First-principles data

Crystal, Symmetry, Theory, Ordinary-ray index of refraction at a wavelength of 589 nm, Refractive index along the c axis at 589 nm
Al2GaCsCl8, "R-3, #148", r2SCAN+rVV10 shifted to the HSE06 gap, 1.75, 1.74